Calculated properties

BaHN [I4mm, No. 107] was studied in r2SCAN+D3(BJ), where its cell volume per atom equals 17.2 Å3/atom.